crystal & space group & case & theory & result \\
\hline
Y₇AmB₁₆ & P6/mmm, No. 191 & isolated Am solute atom & r2SCAN & dopant solution energy 1.23 eV; dissolution energy per dopant atom at saturation 1.23 eV; change in supercell volume induced by a single dopant atom 1.5 Å³; vacancy–solute binding energy Eb 0.26 eV \\
ZrGeAs & P4/nmm, No. 129 & - & r2SCAN & volumetric mass density 6.98 g/cc; energy above the convex hull of competing phases 73 meV per atom; cohesive energy Ec 4.96 eV per atom; DOS at EF 0.30 per eV per atom \\